Calculated properties

At the TASK level, a vacancy on the Ga site near the interface of SiO2 on both polar surfaces of GaN (depth 1.2 Å in GaN, interface 2 = N-polar (000-1) GaN meeting SiO2, 4 N nearest neighbours) (remark: one site in one model; the defect moves or rebonds away from this site; includes a wider rearrangement of the stack; not converged with the cell's size; an unsure charge correction; the same calculation in HSE06 missed its lab check) shows an energy of the 0/-3 transition level relative to the valence-band edge of GaN of 1.67 eV.